DFT results

| Crystal | Case | Theory | Remark | Solute contribution to the specific grain boundary resistance [fΩ m²] | Sharvin-corrected specific resistance [fΩ m²] | Electron reflection coefficient R (mean) [%] | Landauer G/A [×10¹⁵ S/m²] |
|---|---|---|---|---|---|---|---|
| Ni at the [1-10]-tilt Σ3 (112) coherent twin boundary in body-centered cubic Mo | substituting for Mo, 2.74 solute atoms per nm² | LAK + Landauer transport | the same calculation in r2SCAN missed its lab check on pure metals' clean boundaries; may not be converged | 0.119 | 0.795 | 47.8 | 0.6014 |